Within r2SCAN+rVV10, wurtzite-type AlN with magnesium substituted on 16.7% and silicon on 16.7% of the cation sites ((0001) thin film under -1% biaxial strain, one quasirandom Al₃₂Mg₈Si₈N₄₈ supercell) is found to have a (σ_xx + σ_yy)/2 with z along the plane normal, tensile positive of -4.7 GPa.
An In atom (bonded to 5 O at 2.12 to 2.25 Å) in amorphous ternary oxide containing indium and gallium in a mole ratio of 2 to 1 (no defects, quench #3) was studied in DFT-r2SCAN (remark: such values missed their lab check, which had only other elements; a learned potential made the glass; the sign means little, as η is near 1), where its quadrupole coupling constant C_Q of ¹¹⁵In equals -162 MHz and its EFG tensor asymmetry equals 0.90.